Simulation summary

| compound | case | theory | remark | result |
|---|---|---|---|---|
| aqueous oxidation of the Ge-Si bond of Ge(OH)2-Si on an edge of a ten-atom cage cut from silicon and capped with H, as on a (100) face, with Si elsewhere (a cluster model of SiGe) by HO2⁻ | 1 M etchant, +3 explicit H2O, multi-step oxidation | ωB97M-V/SMD//B3LYP-D4 | this method missed its lab check; ωB97M-V's barriers for Ge and SiGe are far above those from measured etch rates | contribution of the gas-phase electronic energy to Δ‡G at T = 25 °C 0.0 kJ/mol; ΔΔG‡_solv (continuum model, 25 °C) 26.2 kJ/mol; zero-point energy contribution to the Gibbs free energy of activation at 25 °C 0.7 kJ/mol; thermal enthalpy part of the Gibbs energy barrier at 25 °C -4.9 kJ/mol; entropic barrier −TΔS‡ at 25 °C 10.3 kJ/mol |
| the aqueous cleavage of the Ge-Ge bond of GeH(OH)2-GeH3 (a cluster model of germanium) by F⁻ with NH4⁺ | 3 further explicit waters, etchant at 1 mol/L, its parts already together, direct path with no adduct | ωB97M-V/SMD//B3LYP-D4 | this method missed its lab check; ωB97M-V's barriers for Ge and SiGe are far above those from measured etch rates | contribution of the gas-phase electronic energy to Δ‡G at T = 25 °C 21.3 kJ/mol; ΔΔG‡_solv (continuum model, 25 °C) 51.5 kJ/mol; zero-point energy contribution to the Gibbs free energy of activation at 25 °C -5.1 kJ/mol; thermal enthalpy part of the Gibbs energy barrier at 25 °C -2.6 kJ/mol; entropic barrier −TΔS‡ at 25 °C 59.9 kJ/mol |
| aqueous cleavage of the Si-Si bond of SiH2-Si on an edge of a ten-atom cage cut from silicon and capped with H, as on a (100) face (a cluster model of silicon) by acid hydrolysis with H3O⁺ | microsolvated by 3 additional H2O, c(etchant) = 1 mol/L, direct path without an adduct | ωB97M-V/SMD//B3LYP-D4 | this method missed its lab check; probably too high, as the hydronium must stay beside the bond | contribution of the gas-phase electronic energy to Δ‡G at T = 25 °C 162.9 kJ/mol; ΔΔG‡_solv (continuum model, 25 °C) -41.5 kJ/mol; zero-point energy contribution to the Gibbs free energy of activation at 25 °C -7.6 kJ/mol; thermal enthalpy part of the Gibbs energy barrier at 25 °C -1.8 kJ/mol; entropic barrier −TΔS‡ at 25 °C 58.2 kJ/mol |
| reaction of HCl with InCl₂(H₂O)–OIn(OH)₂(H₂O) (model compound for In₂O₃) that cleaves the In–O linkage in aqueous solution | extra explicit H2O: 3, etchant: 1 mol/L, preassociated, pathway: metal binds incoming ligand first | ωB97M-V/SMD//B3LYP-D4 | this method missed its lab check; the metal has fewer neighbors than in many solids, so may react far more easily than its film; the metal may hold too few waters; ωB97M-V's barriers on metals are below measured ones; forms with a further bridge, which can be much lower, were left out | contribution of the gas-phase electronic energy to Δ‡G at T = 25 °C -40.6 kJ/mol; ΔΔG‡_solv (continuum model, 25 °C) 88.3 kJ/mol; zero-point energy contribution to the Gibbs free energy of activation at 25 °C -4.5 kJ/mol; thermal enthalpy part of the Gibbs energy barrier at 25 °C -0.5 kJ/mol; entropic barrier −TΔS‡ at 25 °C -0.4 kJ/mol |
| the aqueous cleavage of the In-P bond of In(OH)2(H2O)-PH2 (a cluster model of InP) by acid hydrolysis with H3O⁺ | 2 further explicit waters, etchant at 1 mol/L, hydrolysis | ωB97M-V/SMD//B3LYP-D4 | this method missed its lab check; the metal has fewer neighbors than in many solids, so may react far more easily than its film; the metal may hold too few waters; ωB97M-V's barriers on metals are below measured ones | contribution of the gas-phase electronic energy to Δ‡G at T = 25 °C 132.5 kJ/mol; ΔΔG‡_solv (continuum model, 25 °C) -28.7 kJ/mol; zero-point energy contribution to the Gibbs free energy of activation at 25 °C -14.5 kJ/mol; thermal enthalpy part of the Gibbs energy barrier at 25 °C -3.5 kJ/mol; entropic barrier −TΔS‡ at 25 °C 5.3 kJ/mol |
| the aqueous cleavage of the Ge-F bond of [GeF4-F]⁻ by water (helped by HF) | 3 further explicit waters, etchant at 1 mol/L, associative path | ωB97M-V/SMD//B3LYP-D4 | this method missed its lab check | contribution of the gas-phase electronic energy to Δ‡G at T = 25 °C -35.6 kJ/mol; ΔΔG‡_solv (continuum model, 25 °C) 122.7 kJ/mol; zero-point energy contribution to the Gibbs free energy of activation at 25 °C -12.4 kJ/mol; thermal enthalpy part of the Gibbs energy barrier at 25 °C -1.6 kJ/mol; entropic barrier −TΔS‡ at 25 °C 0.8 kJ/mol |
| reaction of H₃PO₄ with SiF₃–OSiF₃ (model compound for SiO₂) that cleaves the Si–O linkage in aqueous solution | 3 additional explicit H₂O, etchant at 1 mol L⁻¹, associative reaction path | ωB97M-V/SMD//B3LYP-D4 | this method missed its lab check | contribution of the gas-phase electronic energy to Δ‡G at T = 25 °C 43.3 kJ/mol; ΔΔG‡_solv (continuum model, 25 °C) 2.1 kJ/mol; zero-point energy contribution to the Gibbs free energy of activation at 25 °C -4.4 kJ/mol; thermal enthalpy part of the Gibbs energy barrier at 25 °C -0.8 kJ/mol; entropic barrier −TΔS‡ at 25 °C -0.6 kJ/mol |
| splitting of SiF₃–CH₃ (a cluster mimicking low-k organosilica) at the Si–C bond by F⁻ in water | 6 additional explicit H₂O, etchant at 1 mol L⁻¹, associative reaction path | ωB97M-V/SMD//B3LYP-D4 | this method missed its lab check | contribution of the gas-phase electronic energy to Δ‡G at T = 25 °C 161.9 kJ/mol; ΔΔG‡_solv (continuum model, 25 °C) -38.6 kJ/mol; zero-point energy contribution to the Gibbs free energy of activation at 25 °C -7.5 kJ/mol; thermal enthalpy part of the Gibbs energy barrier at 25 °C -5.6 kJ/mol; entropic barrier −TΔS‡ at 25 °C 13.1 kJ/mol |
| the aqueous cleavage of the Zn-O bond of Zn(OH)(H2O)2-OZn(OH)(H2O)2 (a cluster model of an oxide of In, Ga, Zn or Sn, such as IGZO or ITO) by H2PO4⁻ | 3 further explicit waters, etchant at 1 mol/L, a path on which the metal first binds the new group | ωB97M-V/SMD//B3LYP-D4 | this method missed its lab check; the metal has fewer neighbors than in many solids, so may react far more easily than its film; the metal may hold too few waters; ωB97M-V's barriers on metals are below measured ones; forms with a further bridge, which can be much lower, were left out | contribution of the gas-phase electronic energy to Δ‡G at T = 25 °C 29.1 kJ/mol; ΔΔG‡_solv (continuum model, 25 °C) -3.5 kJ/mol; zero-point energy contribution to the Gibbs free energy of activation at 25 °C -4.2 kJ/mol; thermal enthalpy part of the Gibbs energy barrier at 25 °C -0.7 kJ/mol; entropic barrier −TΔS‡ at 25 °C 1.2 kJ/mol |
| oxidation of the Ge-Ge bond of cluster-model germanium, Ge(OH)₃-GeH₃, by H₂O₂ with added HF in water | 1 mol dm⁻³ preassociated etchant, 3 further water molecules treated explicitly, oxidation in more than one elementary step | ωB97M-V/SMD//B3LYP-D4 | this method missed its lab check; B3LYP-D4 and ωB97M-V disagree, so the saddle may be misplaced; ωB97M-V's barriers for Ge and SiGe are far above those from measured etch rates | contribution of the gas-phase electronic energy to Δ‡G at T = 25 °C 22.6 kJ/mol; ΔΔG‡_solv (continuum model, 25 °C) 50.8 kJ/mol; zero-point energy contribution to the Gibbs free energy of activation at 25 °C -0.3 kJ/mol; thermal enthalpy part of the Gibbs energy barrier at 25 °C 0.9 kJ/mol; entropic barrier −TΔS‡ at 25 °C 51.7 kJ/mol |
| the aqueous cleavage of the Hf-N bond of HfF3-NH2 (a cluster model of the oxidised surface of a nitride of Hf) by HF with H3O⁺ | 3 further explicit waters, etchant at 1 mol/L, its parts already together, a path on which the metal first binds the new group | ωB97M-V/SMD//B3LYP-D4 | this method missed its lab check; the metal has fewer neighbors than in many solids, so may react far more easily than its film; the metal may hold too few waters; ωB97M-V's barriers on metals are below measured ones | contribution of the gas-phase electronic energy to Δ‡G at T = 25 °C 54.1 kJ/mol; ΔΔG‡_solv (continuum model, 25 °C) -2.7 kJ/mol; zero-point energy contribution to the Gibbs free energy of activation at 25 °C -5.7 kJ/mol; thermal enthalpy part of the Gibbs energy barrier at 25 °C -0.7 kJ/mol; entropic barrier −TΔS‡ at 25 °C 2.0 kJ/mol |
| the aqueous cleavage of the Ga-O bond of Ga(OH)2(H2O)-OSi(OH)3 (a cluster model of a silicate of Ga) by F⁻ | 3 further explicit waters, etchant at 1 mol/L, a path on which the metal first binds the new group | ωB97M-V/SMD//B3LYP-D4 | this method missed its lab check; the metal has fewer neighbors than in many solids, so may react far more easily than its film; the metal may hold too few waters; ωB97M-V's barriers on metals are below measured ones; forms with a further bridge, which can be much lower, were left out | contribution of the gas-phase electronic energy to Δ‡G at T = 25 °C 77.1 kJ/mol; ΔΔG‡_solv (continuum model, 25 °C) -7.6 kJ/mol; zero-point energy contribution to the Gibbs free energy of activation at 25 °C -19.4 kJ/mol; thermal enthalpy part of the Gibbs energy barrier at 25 °C -3.4 kJ/mol; entropic barrier −TΔS‡ at 25 °C 7.5 kJ/mol |
| H₃O⁺-mediated Zn–Se bond hydrolysis in Zn(OH)(H₂O)₂–SeH (ZnSe cluster model) in aqueous solution | microsolvated by 3 additional H2O, c(etchant) = 1 mol/L, bond hydrolysis | ωB97M-V/SMD//B3LYP-D4 | this method missed its lab check; the metal has fewer neighbors than in many solids, so may react far more easily than its film; the metal may hold too few waters; ωB97M-V's barriers on metals are below measured ones | contribution of the gas-phase electronic energy to Δ‡G at T = 25 °C 83.7 kJ/mol; ΔΔG‡_solv (continuum model, 25 °C) -36.5 kJ/mol; zero-point energy contribution to the Gibbs free energy of activation at 25 °C -2.9 kJ/mol; thermal enthalpy part of the Gibbs energy barrier at 25 °C -0.4 kJ/mol; entropic barrier −TΔS‡ at 25 °C 2.4 kJ/mol |
| the aqueous cleavage of the Hf-O bond of HfF3-OHf(OH)3 (a cluster model of HfO2) by water | 3 further explicit waters, in pure water, hydrolysis | ωB97M-V/SMD//B3LYP-D4 | this method missed its lab check; the metal has fewer neighbors than in many solids, so may react far more easily than its film; the metal may hold too few waters; ωB97M-V's barriers on metals are below measured ones; forms with a further bridge, which can be much lower, were left out | contribution of the gas-phase electronic energy to Δ‡G at T = 25 °C 74.3 kJ/mol; ΔΔG‡_solv (continuum model, 25 °C) -8.5 kJ/mol; zero-point energy contribution to the Gibbs free energy of activation at 25 °C -1.8 kJ/mol; thermal enthalpy part of the Gibbs energy barrier at 25 °C -0.4 kJ/mol; entropic barrier −TΔS‡ at 25 °C 0.1 kJ/mol |
| reaction of aqueous HF plus H₃O⁺ that breaks the Hf–N bond in a Hf(OH)₃-NHHf(OH)₃ cluster representing the oxidized surface of hafnium nitride | extra explicit H2O: 3, etchant: 1 mol/L, preassociated, pathway: metal binds incoming ligand first | ωB97M-V/SMD//B3LYP-D4 | this method missed its lab check; the metal has fewer neighbors than in many solids, so may react far more easily than its film; the metal may hold too few waters; ωB97M-V's barriers on metals are below measured ones; forms with a further bridge, which can be much lower, were left out | contribution of the gas-phase electronic energy to Δ‡G at T = 25 °C 98.2 kJ/mol; ΔΔG‡_solv (continuum model, 25 °C) -39.7 kJ/mol; zero-point energy contribution to the Gibbs free energy of activation at 25 °C -2.3 kJ/mol; thermal enthalpy part of the Gibbs energy barrier at 25 °C -0.6 kJ/mol |
| OH⁻-induced Si–Si bond breaking in water at a Si(OH)-Si vertex of the H-passivated Si10 cage mimicking Si(111) | 3 additional explicit H₂O, etchant at 1 mol L⁻¹, associative reaction path | ωB97M-V/SMD//B3LYP-D4 | this method missed its lab check | contribution of the gas-phase electronic energy to Δ‡G at T = 25 °C 30.1 kJ/mol; ΔΔG‡_solv (continuum model, 25 °C) 19.5 kJ/mol; zero-point energy contribution to the Gibbs free energy of activation at 25 °C -0.2 kJ/mol; thermal enthalpy part of the Gibbs energy barrier at 25 °C -5.0 kJ/mol; entropic barrier −TΔS‡ at 25 °C 13.3 kJ/mol |
| Si–H oxidation reaction of SiH₃-H with the ClO⁻ ion in aqueous solution | 1 M etchant, +3 explicit H2O, multi-step oxidation | ωB97M-V/SMD//B3LYP-D4 | this method missed its lab check; only the oxidant's O transfer was searched, and its Cl transfer may be much faster | contribution of the gas-phase electronic energy to Δ‡G at T = 25 °C 16.0 kJ/mol; ΔΔG‡_solv (continuum model, 25 °C) 28.4 kJ/mol; zero-point energy contribution to the Gibbs free energy of activation at 25 °C 6.7 kJ/mol; thermal enthalpy part of the Gibbs energy barrier at 25 °C -2.3 kJ/mol; entropic barrier −TΔS‡ at 25 °C 44.9 kJ/mol |
| the aqueous oxidation of the Si-Ge bond of SiH(OH)2-GeH3 (a cluster model of SiGe) by H2O2 with NH3 | 3 further explicit waters, etchant at 1 mol/L, its parts already together, multistep oxidation | ωB97M-V/SMD//B3LYP-D4 | this method missed its lab check; ωB97M-V's barriers for Ge and SiGe are far above those from measured etch rates | contribution of the gas-phase electronic energy to Δ‡G at T = 25 °C -4.2 kJ/mol; ΔΔG‡_solv (continuum model, 25 °C) -13.8 kJ/mol; zero-point energy contribution to the Gibbs free energy of activation at 25 °C 11.2 kJ/mol; thermal enthalpy part of the Gibbs energy barrier at 25 °C -2.8 kJ/mol; entropic barrier −TΔS‡ at 25 °C 61.5 kJ/mol |
| OH⁻ attack on an AlCl₂(H₂O)-AsH₂ cluster representing AlAs with Al–As bond rupture in aqueous medium | microsolvated by 3 additional H2O, c(etchant) = 1 mol/L, bond hydrolysis | ωB97M-V/SMD//B3LYP-D4 | this method missed its lab check; the metal has fewer neighbors than in many solids, so may react far more easily than its film; the metal may hold too few waters; ωB97M-V's barriers on metals are below measured ones | contribution of the gas-phase electronic energy to Δ‡G at T = 25 °C 110.6 kJ/mol; ΔΔG‡_solv (continuum model, 25 °C) -69.7 kJ/mol; zero-point energy contribution to the Gibbs free energy of activation at 25 °C -4.6 kJ/mol; thermal enthalpy part of the Gibbs energy barrier at 25 °C -0.8 kJ/mol; entropic barrier −TΔS‡ at 25 °C 0.7 kJ/mol |
| Si–O bond cleavage in Si(OH)₂F-OSiH₃ (a cluster model of SiO₂) by H₃PO₄ together with H₃O⁺ in aqueous solution | microsolvated by 3 additional H2O, c(preassociated etchant) = 1 mol/L, associative path | ωB97M-V/SMD//B3LYP-D4 | this method missed its lab check | contribution of the gas-phase electronic energy to Δ‡G at T = 25 °C 12.2 kJ/mol; ΔΔG‡_solv (continuum model, 25 °C) -25.1 kJ/mol; zero-point energy contribution to the Gibbs free energy of activation at 25 °C 21.4 kJ/mol; thermal enthalpy part of the Gibbs energy barrier at 25 °C -6.6 kJ/mol |
| Al-Sb bond oxidation in an aqueous medium with H₂O₂ as the oxidizing agent (AlSb represented by an Al(OH)₂(H₂O)-SbH₂ cluster) | 1 M etchant, +3 explicit H2O, multi-step oxidation | ωB97M-V/SMD//B3LYP-D4 | this method missed its lab check; the metal has fewer neighbors than in many solids, so may react far more easily than its film; the metal may hold too few waters; ωB97M-V's barriers on metals are below measured ones | contribution of the gas-phase electronic energy to Δ‡G at T = 25 °C 93.2 kJ/mol; ΔΔG‡_solv (continuum model, 25 °C) -53.4 kJ/mol; zero-point energy contribution to the Gibbs free energy of activation at 25 °C -5.3 kJ/mol; thermal enthalpy part of the Gibbs energy barrier at 25 °C -0.2 kJ/mol; entropic barrier −TΔS‡ at 25 °C 2.5 kJ/mol |
| the aqueous cleavage of the Si-C bond of SiF3-CH2F (a cluster model of a low-k film, as made or after a plasma) by acid hydrolysis with H3O⁺ | 3 further explicit waters, etchant at 1 mol/L, associative path | ωB97M-V/SMD//B3LYP-D4 | this method missed its lab check; probably too high, as the hydronium must stay beside the bond | contribution of the gas-phase electronic energy to Δ‡G at T = 25 °C 174.9 kJ/mol; ΔΔG‡_solv (continuum model, 25 °C) -71.8 kJ/mol; zero-point energy contribution to the Gibbs free energy of activation at 25 °C 5.3 kJ/mol; thermal enthalpy part of the Gibbs energy barrier at 25 °C -7.2 kJ/mol; entropic barrier −TΔS‡ at 25 °C 68.7 kJ/mol |
| NH₃-mediated Ta–O bond hydrolysis in TaO(OH)₂–OTaO(OH)₂ (Ta₂O₅ cluster model) in water | microsolvated by 3 additional H2O, c(etchant) = 1 mol/L, bond hydrolysis | ωB97M-V/SMD//B3LYP-D4 | this method missed its lab check; rough, as its top isn't a saddle; the metal has fewer neighbors than in many solids, so may react far more easily than its film; the metal may hold too few waters; ωB97M-V's barriers on metals are below measured ones; forms with a further bridge, which can be much lower, were left out | contribution of the gas-phase electronic energy to Δ‡G at T = 25 °C 177.3 kJ/mol; ΔΔG‡_solv (continuum model, 25 °C) -114.8 kJ/mol; zero-point energy contribution to the Gibbs free energy of activation at 25 °C 0.8 kJ/mol; thermal enthalpy part of the Gibbs energy barrier at 25 °C -2.9 kJ/mol |
| the aqueous cleavage of the Ga-O bond of Ga(OH)2(H2O)-OGa(OH)2(H2O) (a cluster model of Ga2O3) by F⁻ | 3 further explicit waters, etchant at 1 mol/L, a path on which the metal first binds the new group | ωB97M-V/SMD//B3LYP-D4 | this method missed its lab check; the metal has fewer neighbors than in many solids, so may react far more easily than its film; the metal may hold too few waters; ωB97M-V's barriers on metals are below measured ones; forms with a further bridge, which can be much lower, were left out | contribution of the gas-phase electronic energy to Δ‡G at T = 25 °C 13.3 kJ/mol; ΔΔG‡_solv (continuum model, 25 °C) 8.8 kJ/mol; zero-point energy contribution to the Gibbs free energy of activation at 25 °C -1.1 kJ/mol; thermal enthalpy part of the Gibbs energy barrier at 25 °C -3.1 kJ/mol; entropic barrier −TΔS‡ at 25 °C 6.7 kJ/mol |
| scission by HF(aq) with H₃PO₄(aq) of the Si–N bond in the Si(NH₂)F₂-N(SiH₃)₂ cluster model of SiN_x | microsolvated by 3 additional H2O, c(preassociated etchant) = 1 mol/L, associative path | ωB97M-V/SMD//B3LYP-D4 | this method missed its lab check; another of the molecules may react from a side branch more easily; rough, as its top isn't a saddle; ωB97M-V's Si-N barriers are far below those from measured etch rates | contribution of the gas-phase electronic energy to Δ‡G at T = 25 °C -55.5 kJ/mol; ΔΔG‡_solv (continuum model, 25 °C) 17.8 kJ/mol; zero-point energy contribution to the Gibbs free energy of activation at 25 °C 10.0 kJ/mol; thermal enthalpy part of the Gibbs energy barrier at 25 °C 0.6 kJ/mol; entropic barrier −TΔS‡ at 25 °C 54.5 kJ/mol |
| reaction of HCl with GaF₂(H₂O)–NHGa(OH)₂(H₂O) (model compound for GaN) that cleaves the Ga–N linkage in aqueous solution | extra explicit H2O: 3, etchant: 1 mol/L, preassociated, pathway: metal binds incoming ligand first | ωB97M-V/SMD//B3LYP-D4 | this method missed its lab check; the metal has fewer neighbors than in many solids, so may react far more easily than its film; the metal may hold too few waters; ωB97M-V's barriers on metals are below measured ones; forms with a further bridge, which can be much lower, were left out | contribution of the gas-phase electronic energy to Δ‡G at T = 25 °C 54.1 kJ/mol; ΔΔG‡_solv (continuum model, 25 °C) 11.2 kJ/mol; zero-point energy contribution to the Gibbs free energy of activation at 25 °C -7.5 kJ/mol; thermal enthalpy part of the Gibbs energy barrier at 25 °C -0.5 kJ/mol; entropic barrier −TΔS‡ at 25 °C 0.8 kJ/mol |
| the aqueous cleavage of the Si-Si bond of Si(SiH3)F2-SiH3 (a cluster model of silicon) by OH⁻ | 6 further explicit waters, etchant at 1 mol/L, associative path | ωB97M-V/SMD//B3LYP-D4 | this method missed its lab check; the vibrations don't confirm a saddle | contribution of the gas-phase electronic energy to Δ‡G at T = 25 °C 36.5 kJ/mol; ΔΔG‡_solv (continuum model, 25 °C) 9.7 kJ/mol; zero-point energy contribution to the Gibbs free energy of activation at 25 °C -5.8 kJ/mol; thermal enthalpy part of the Gibbs energy barrier at 25 °C -1.4 kJ/mol; entropic barrier −TΔS‡ at 25 °C 2.0 kJ/mol |
| Ge(OH)₃-OSiH₃ + H2O (aqueous Ge–O cleavage, SiGe oxide cluster model) | pure water, 2 explicit water molecules added, via the associative pathway | ωB97M-V/SMD//B3LYP-D4 | this method missed its lab check | contribution of the gas-phase electronic energy to Δ‡G at T = 25 °C 3.9 kJ/mol; ΔΔG‡_solv (continuum model, 25 °C) -5.0 kJ/mol; zero-point energy contribution to the Gibbs free energy of activation at 25 °C 7.4 kJ/mol; thermal enthalpy part of the Gibbs energy barrier at 25 °C -9.4 kJ/mol; entropic barrier −TΔS‡ at 25 °C 65.6 kJ/mol |
| reaction of HCl with AlCl₂(H₂O)–OAl(OH)₂(H₂O) (model compound for Al₂O₃) that cleaves the Al–O linkage in aqueous solution | extra explicit H2O: 3, etchant: 1 mol/L, preassociated, pathway: metal binds incoming ligand first | ωB97M-V/SMD//B3LYP-D4 | this method missed its lab check; the metal has fewer neighbors than in many solids, so may react far more easily than its film; the metal may hold too few waters; ωB97M-V's barriers on metals are below measured ones; forms with a further bridge, which can be much lower, were left out | contribution of the gas-phase electronic energy to Δ‡G at T = 25 °C 74.2 kJ/mol; ΔΔG‡_solv (continuum model, 25 °C) -11.7 kJ/mol; zero-point energy contribution to the Gibbs free energy of activation at 25 °C -1.8 kJ/mol; thermal enthalpy part of the Gibbs energy barrier at 25 °C 0.1 kJ/mol; entropic barrier −TΔS‡ at 25 °C 0.2 kJ/mol |
| aqueous H₂O₂ oxidation, with HF participating, of the Si–Ge bond in a cluster mimicking SiGe (Si(GeH₃)₃-GeH₃) | 3 more explicit waters, c(etchant) = 1 mol/L, etchant preassembled, oxidation in one step | ωB97M-V/SMD//B3LYP-D4 | this method missed its lab check; ωB97M-V's barriers for Ge and SiGe are far above those from measured etch rates | contribution of the gas-phase electronic energy to Δ‡G at T = 25 °C 124.5 kJ/mol; ΔΔG‡_solv (continuum model, 25 °C) -27.5 kJ/mol; zero-point energy contribution to the Gibbs free energy of activation at 25 °C -4.0 kJ/mol; thermal enthalpy part of the Gibbs energy barrier at 25 °C 0.8 kJ/mol; entropic barrier −TΔS‡ at 25 °C 54.3 kJ/mol |
| the aqueous cleavage of the Si-H bond of SiH(SiH3)F-H (a cluster model of silicon) by F⁻ | 3 further explicit waters, etchant at 1 mol/L, associative path | ωB97M-V/SMD//B3LYP-D4 | this method missed its lab check | contribution of the gas-phase electronic energy to Δ‡G at T = 25 °C 103.7 kJ/mol; ΔΔG‡_solv (continuum model, 25 °C) 5.0 kJ/mol; zero-point energy contribution to the Gibbs free energy of activation at 25 °C -14.8 kJ/mol; thermal enthalpy part of the Gibbs energy barrier at 25 °C -1.0 kJ/mol; entropic barrier −TΔS‡ at 25 °C -1.1 kJ/mol |
| hydrolytic Si–N scission by the acid H₃O⁺(aq) in a SiF₃-NHSiH₃ cluster representing silicon nitride | 4 additional explicit H₂O, etchant at 1 mol L⁻¹, associative reaction path | ωB97M-V/SMD//B3LYP-D4 | this method missed its lab check; probably too high, as the hydronium must stay beside the bond; ωB97M-V's Si-N barriers are far below those from measured etch rates | contribution of the gas-phase electronic energy to Δ‡G at T = 25 °C 32.6 kJ/mol; ΔΔG‡_solv (continuum model, 25 °C) -60.8 kJ/mol; zero-point energy contribution to the Gibbs free energy of activation at 25 °C 12.4 kJ/mol; thermal enthalpy part of the Gibbs energy barrier at 25 °C -1.6 kJ/mol; entropic barrier −TΔS‡ at 25 °C 55.7 kJ/mol |